cubic Y$_{2}$O$_{3}$, N substitutional on O neighboring a N substitutional on O (N$_{O}$–N$_{O}$), lowest-energy configuration for each charge state by hybrid DFT (HSE06) (remark: depends on the cell's size; not checked against measurements) -> lowest principal value of the elastic dipole (positive if it expands the crystal) (charge +4, Fermi level at the valence band top) 7.8 eV, middle principal value of the elastic dipole (positive if it expands the crystal) (charge +4, Fermi level at the valence band top) 16.0 eV, highest principal value of the elastic dipole (positive if it expands the crystal) (charge +4, Fermi level at the valence band top) 20.1 eV
α-quartz SiO$_{2}$, N substitutional on O neighboring a C substitutional on O (N$_{O}$–C$_{O}$), lowest-energy configuration for each charge state by hybrid DFT (HSE06) (remark: depends on the cell's size; not checked against measurements) -> lowest principal value of the elastic dipole (positive if it expands the crystal) (charge +1, Fermi level at the valence band top) -15.0 eV, middle principal value of the elastic dipole (positive if it expands the crystal) (charge +1, Fermi level at the valence band top) -5.1 eV, highest principal value of the elastic dipole (positive if it expands the crystal) (charge +1, Fermi level at the valence band top) 1.2 eV